Simulation summary

Q: What does r²SCAN+rVV10 give for Cl6 Ra1 Ru1 [C2/c]?
A: The computed minimum direct band gap is 0.57 eV and the computed fundamental gap including spin–orbit effects is 0.56 eV.

Q: What does r²SCAN+rVV10 shifted to the HSE06 gap give for C12H12N6O4 [P-1]?
A: The 589 nm refractive index along an indicatrix axis inclined at 47° to a is 1.50, the n(589 nm) at 38° from c is 1.77 and the 589 nm refractive index along an indicatrix axis inclined at 49° to a is 2.11.